First-principles data

compound, space group, case, method, remark, vacuum work function [eV], expt.
corundum-type vanadium(III) oxide (0001), -, 9.6 Å film, AM05, -, 2.80, V2O3 (R-3c): work function = 4.9 eV (photoemission spectroscopy)
trinickel disulfide, -, "(10-11) slab, about 8 Å thick, with Cr for the outermost Ni", r²SCAN, doubtful, 3.94, -
Hf1 Sr1 Te6, No. 38, "2D sheet, 2 layers", LDA, doubtful, 4.70, -
Pb1 Se3 Sn1, -, 2D sheet, GGA-PBE, doubtful, 5.72, -